Simulation summary

At the PET-OMat-S (machine-learned potential) level, ordered Ga1.5Al0.5NP [P3m1, No. 156] (-2% biaxial strain in the (11-20) plane) shows an energy difference ΔE with respect to the unstrained lattice of 8.973 meV/atom and a direction-averaged in-plane stress σip (positive for tension) of -4.472 GPa.

At the SevenNet-0 (machine-learned potential) level, Hg2AgF3 [P-3m1] shows a min. optical phonon freq. at Γ (imag. as negative) of -128.1 1/cm.

At the r2SCAN level, ordered InSe0.5S0.5 [Pmn21, No. 31] (+0.8% biaxial strain in the (001) plane) shows a reciprocal of the direction-averaged inverse hole effective mass of 0.622 m0, an energy difference ΔE with respect to the unstrained lattice of 0.472 meV/atom and a direction-averaged in-plane stress σip (positive for tension) of 0.407 GPa.

At the PBEsol level, IrMoO5 [Amm2, No. 38] (-1.6% biaxial strain in the (001) plane) shows an average volume per atom of 12.6 Å3/atom.

At the PBEsol level, Mn2Fe3Co7 [Fmmm, No. 69] (remark: doubtful) shows a ρ of 9.214 g/cm^3, a mean nearest-neighbour (NN) spacing of 2.433 angstrom, a cell parameter a of 4.911 angstrom, a unit-cell edge length b of 6.881 angstrom, a c of 14.72 angstrom and a mean bond length between the Co site and its 12 nearest neighbours of 2.447 angstrom.

According to GFN1-xTB (tight binding), ordered Si0.5Ge0.5 [R-3m, No. 166] (+2% biaxial strain in the (10-10) plane) has a min. optical phonon freq. at Γ (imag. as negative) of 74.00 1/cm.

At the HSE06 level, Ba2HfRuO6 [Fm-3m, No. 225] shows a maximum local spin moment of 1.479 Bohr magnetons.

At the PET-MAD-S 1.6 (machine-learned potential) level, SnPbSi6 [R3m, No. 160] (-1% biaxial strain in the (0001) plane) shows an average volume per atom of 23.6 Å3/atom.